Simulation summary

Formula & Symmetry & System & Theory & Quadrupole coupling eQVzz/h of ⁷³Ge [MHz] & Net spin on the atom (in its Voronoi cell) [electrons] \\
\hline
rutile GeO2 & P42/mnm & As on Ge's site next to a vacancy of Ge, charge -2, spin 1/2, about C1 symmetry, nucleus: Ge with 6 O at 1.87 to 1.92 Å, 1.92 Å from the atom with the most spin & DD-PBE0 on HSE06 geometries & 13.7 & -0.008 \\